First-principles data

| Crystal | Symmetry | Theory | Remark | Result |
|---|---|---|---|---|
| HfRuSi | Pnma | PET-OMAD-S (machine-learned potential) | - | isotropic shear modulus μ (Hill approximation) 88.06 GPa; Hill Young's modulus EH 228.3 GPa; ν (Hill average) 0.296; longitudinal sound velocity vl (polycrystalline) 5.255 km/s; polycrystalline shear wave velocity 2.828 km/s; θD from the mean sound velocity 377.3 K |
| ZrPt3B | Pm-3m | GAM | doubtful: the cell is unstable against strain in DFT | isotropic shear modulus μ (Hill approximation) 27.82 GPa; Hill Young's modulus EH 79.78 GPa; single-crystal elastic constant C11 336.4 GPa; single-crystal elastic constant C12 133.4 GPa; single-crystal elastic constant C44 6.86 GPa; ν (Hill average) 0.434 |